DFT results

ωB97X-D3(BJ) gives gaseous TeF6 (name: tellurium hexafluoride) a tellurium–fluorine distance (centre to ligand) of 1.831 Å, a smallest F–Te–F valence angle of 90 ° and a max. bond angle F-Te-F of 180 °.

LDA predicts that zirconium-doped Pca2_1 HfO2 (50% of cation sites) with the dopants filling neighbouring cation planes perpendicular to the polar c axis successively (mechanically free, Hf16Zr16O64 cell, homogeneous polarization reversal along the pathway through the tetragonal polymorph) (remark: the same calculation in r2SCAN+rVV10 missed its lab check; real films switch at far lower fields) has an E_c,int from the path's maximum slope, forward direction of 14.5 MV/cm and an intrinsic switching field from the maximum slope of the energy path, backward of 14.5 MV/cm.

r²SCAN on r²SCAN+rVV10 geometries predicts that reacted Si2Cl6 (split into Cl4Si2 (on Hf and O) and 2 × Cl (on Hf)) on pristine monoclinic HfO2(-111) (adsorbate coverage of 0.76 per nm²) (remark: other products may be lower) has a change in the vacuum energy level from the adsorbate-free to the adsorbate-covered surface of 0.16 eV.

PBE0-D3(BJ)//ωB97X-D3(BJ) gives Ru(PF3)2⁻ formation by electron attachment to gas-phase RuH(PF3)2 with loss of a neutral hydrogen atom (remark: not checked against measurements) a thermodynamic energy threshold E_thr at 0 K of 0.80 eV.

r²SCAN + a Boltzmann size-effect model predicts that Zr4Al3 in P6/mmm, no. 191 (single-crystalline, (11-20) top surface, in-plane current with I ⟂ [0001], specularity parameter p = 0 at all surfaces) (remark: not checked against measurements; its bulk resistivity comes from a calculation that missed its lab check) has a resistivity of a 5 nm wide square wire at 295 K of 63.2 μΩ-cm, a resistivity of a 10 nm wide square wire at 295 K of 46.7 μΩ-cm and a resistivity of a 20 nm wide square wire at 295 K of 38.1 μΩ-cm.

B2GP-PLYP-D3(BJ)//ωB97X-D3(BJ) predicts that the gas-phase dissociative electron attachment e⁻ + TeHPh → TeH⁻ + Ph (remark: not checked against measurements) has a thermodynamic energy threshold E_thr at 0 K of 0.79 eV.

ωB97M-V//ωB97X-D3(BJ) gives H⁻ formation from gaseous SiHBr2 by electron-induced ion-pair dissociation, leaving SiBr2⁺ (remark: not checked against measurements) a thermodynamic energy threshold E_thr at 0 K of 10.40 eV.

RPBE on rescaled r²SCAN geometries predicts that interstitial B paired with Mg substituting for Cu in Cu in Fm-3m, no. 225 (cell with 108 lattice sites, defect–defect distance 2.27 Å, 4 bridging host atoms, B 5-fold coordinated to Cu) (remark: not checked against measurements; the lone B has another site of nearly the same energy) has a pair binding energy (positive when binding is favorable) of -0.234 eV.

HSE06 predicts that Al on Zr's site in HfZrO4 in P-1 (an ordered alloy) has a distance between Al and its nearest neighbor O in the +1 charge state of 1.81 Å, an aluminum displacement from the lattice site in the +1 charge state of 0.47 Å, a distance between Al and its nearest neighbor O in the -1 charge state of 1.86 Å and an aluminum displacement from the lattice site in the -1 charge state of 0.24 Å.

B3LYP-D4/C-PCM gives the second transition state in the aqueous cleavage of the Si-H bond of Si(SiH3)2F-H (a cluster model of silicon) by water (3 further explicit waters, in pure water, associative path; at this point: Si-H breaks and H transfer) a Si-H bond distance (bond to the leaving group) of 1.829 Å and a magnitude of the imaginary wavenumber of 919 1/cm.

rev-vdW-DF2 predicts that the reaction CuI* + Al* → AlI* + Cu* on Al-terminated θ-CuAl2(001) (remark: the saddle is only one stage's, and another may be higher; DFT didn't follow the whole path) has a d_TS(Cu-I), breaking bond of 2.50 Å, a r(I···Al) of the newly forming bond in the transition structure of 3.18 Å, a modulus of the imaginary harmonic frequency of the transition structure on a rigid slab of 19 1/cm, a net adsorbate charge at the transition state from Bader analysis of -1.05 e and a ΔE_ZPE‡ for the forward reaction of 0.00 eV.

ωB97M(2)//PBE0-D3(BJ) gives the gas-phase reaction Cu(hfac)2(SMe2) → Cu(hfac)2 + Me2S (hfac: hexafluoroacetylacetonato) (remark: this method missed its lab check) a reaction enthalpy for bond cleavage at 298 K of 55.1 kJ/mol.

CCSD(T)//ωB97X-D3(BJ) gives the gas-phase dissociative ionization e⁻ + FCO → CO⁺ + F + 2 e⁻ (remark: not checked against measurements) a thermodynamic energy threshold E_thr at 0 K of 15.40 eV.

ωB97M-V//PBE0-D3(BJ) predicts that the gas-phase reaction [InCl2(OtBu)]2 → 2 InCl2(OtBu) (remark: not checked against measurements) has a reaction enthalpy for dissociation at 298 K of 264.9 kJ/mol, a ΔG_rxn at 298 K and 1 bar of 201 kJ/mol, a ΔG_rxn at 500 K and 1 bar of 155 kJ/mol and a ΔG_rxn at 700 K and 1 bar of 109 kJ/mol.

HSE06 on r²SCAN geometries predicts that an H atom (neighbours Zn at 1.64 Å (which has 3 O), In at 2.12 Å (4 O), Zn at 2.13 Å (4 O); nearest O at 2.48 and 2.61 Å) at interstitial H (charge -1; as H on metal; nearest metals Zn at 1.6 Å, In at 2.1 Å, Zn at 2.1 Å, Ga at 3.0 Å and In at 3.2 Å) in low-density amorphous structure of InGaZnO4 at 4.75 grams per cubic centimetre (remark: such values missed their lab check, which had only other elements; a learned potential made the glass; usually not the lowest form at this charge) has a ²H C_Q of 0.051 MHz and an electric-field-gradient (EFG) asymmetry η of 0.60.

r2SCAN predicts that an O atom (bonded to 2 In and 2 Zn at 1.93 to 2.20 Å) in amorphous ternary oxide containing indium and zinc in a mole ratio of 1 to 5 (quenched sample no. 2, free of defects) (remark: such values missed their lab check; a learned potential made the glass; the sign means little, as η is near 1) has an electric quadrupole coupling constant C_Q of the O-17 nucleus of 2.68 MHz and an electric-field-gradient (EFG) asymmetry η of 0.96.